SrTiO₃/SrHfO₃ superlattice (perovskite structure, (001) orientation), alternating 1 and 3 cation planes, zero stress | DFT (LDA) (remark: not checked against measurements) | total energy relative to the perovskite end members (0.25 SrTiO₃ + 0.75 SrHfO₃): 50.1 meV per formula unit